{"formula": "clean (110) facet of W", "case": "reaction [S]* + HfCp2Cl2 → Cl* + [S]Hf(C5H5)2Cl* (HfCp2Cl2 = dichlorobis(cyclopentadienyl)hafnium) at a full inhibitor layer of butanethiol (bound by BuSH → C4H9* + S* + ½ H2; 2.7 per nm²), 1.48 nm² cell, gas at 10 Pa", "xc": "transition-state theory on optB88-vdW//r²SCAN+rVV10", "remark": "not checked against measurements; from a constrained structure, not a true saddle; with estimated vibrations", "log10 of the first-order rate constant for reaction of the adsorbed species, in s⁻¹, at 250 °C": 2.5}
{"formula": "molecular O₂ interstitial defect in a-InGaZnO₄ cooled at a rate of 270 K ps⁻¹", "case": "at a site beside a void where it rests at charge 0 as a triplet O2 molecule, with O bonded to no metal, and O bonded to no metal", "xc": "DFT (r2SCAN)", "remark": "a learned potential made the glass; not checked against measurements, and a related check on crystals missed; one site in one model; includes a lasting rearrangement of the glass", "(0/2−) charge transition level below the CBM [eV]": 0.54, "(0/1−) charge transition level below the CBM [eV]": 0.48, "(1−/2−) charge transition level below the CBM [eV]": 0.60}
{"formula": "single Pt dopant replacing a host atom 3.6 Å under the Cu(100) surface", "xc": "rev-vdW-DF2", "remark": "this method missed its lab check on pure metals", "E_f(Pt_Cu) with respect to solid Pt and Cu [eV]": -0.55, "segregation energy relative to the equivalent site 5.4 Å below the surface (negative if this site is favored) [eV]": 0.01}
{"formula": "aqueous cleavage of the Si-Si bond of Si(AsH2)(SiH3)(OH)-SiH3 (a cluster model of silicon with arsenic) by HF", "case": "3 further explicit waters, etchant at 1 mol/L, associative path", "xc": "r²SCAN-D4/SMD//B3LYP-D4", "remark": "this method missed its lab check", "Gibbs free energy barrier at 25 °C (largest rise from the reactants or any preceding minimum) [kJ/mol]": 97.0, "lg(k/s⁻¹) per bond from Eyring theory at 25 °C and c(etchant) = 1 mol/L": -4.2}